{"compound": "magnesium mercury zinc oxide MgHgZn2O4", "space_group": "#156", "system": "(11-20) slab, film thickness 5.0 Å", "method": "WC", "remark": "doubtful: it includes the strain energy of another functional's geometry", "specific surface energy [J m⁻²]": 1.05}
{"compound": "CeCuBi intermetallic", "space_group": "#216", "system": "(1 1 0) slab, film thickness 4.8 Å", "method": "GGA-PBE", "specific surface energy [J m⁻²]": 0.80}